First-principles data

Q: What does r2SCAN give for a neutral Sr vacancy in SrAu4Sb (F-43m) (24-atom cell, from the pure elements)?
A: The defect formation enthalpy ΔHf is 3.3 eV.

Q: What does HSE06 give for the neutral Zn vacancy (VZn) (site 5 of 6) in Zn₂STe (Cm) (supercell size: 36 atoms, reference: pure elements) (remark: doubtful: it includes the strain energy of another functional's geometry)?
A: The defect formation enthalpy ΔHf is 3.8 eV.